Formula & Space group & System & Functional & Remark & Result \\
\hline
Sr2TaO4 & I4/mmm & neutral O vacancy, O-rich & r2SCAN meta-GGA & - & energy of formation 5.43 eV \\
L12 hafnium trialuminide (111) surface & Pm-3m & - & r2SCAN meta-GGA & - & surface energy σ 1.08 J/m^2 \\
HfRh6Ga5 & Cmmm & - & r2SCAN meta-GGA & - & shear modulus G 76.1 GPa; E 204 GPa \\
SrMg4Te5 & P213 & - & HSE06 hybrid DFT & - & calculated energy band gap 3.09 eV \\
Lu6V5SiO24 & I-4m2 & - & r2SCAN+U & the magnetic order is undecided & maximum atomic magnetic moment μ_max 0.17 μ_B; J_s 0.03 T; E(lowest non-FM order) − E(FM) 0.0 meV per magnetic atom \\
LiTiSiO4 & Pnma & - & HSE06 hybrid DFT & - & E_f -2.87 eV atom⁻¹ \\
TlScO2 & R-3m & (0001) surface & r2SCAN+rVV10 & - & valence band maximum below the vacuum level 5.15 eV \\
ScZr2V3N3 & P4/mmm & - & r2SCAN meta-GGA & - & density ρ 6.11 g/cm³; E_hull (compound itself excluded from the hull) 1 meV atom⁻¹; atomization energy per atom 6.25 eV atom⁻¹; DOS at the Fermi level 0.40 per eV per atom \\
LiSn2As2 & R-3m & - & r2SCAN+rVV10 & - & magnetization M 0.00 μ_B/atom \\
CuRuO2 (01-12) surface & R-3m & - & DFT-LDA & - & surface energy σ 1.07 J/m^2 \\
SrAg2O4 & P42/mmc & (210) surface & r2SCAN meta-GGA & - & surface energy σ 0.67 J/m^2 \\
K6NaLiSi8 & P213 & - & HSE06 hybrid DFT & - & magnetization M 0.00 μ_B/atom \\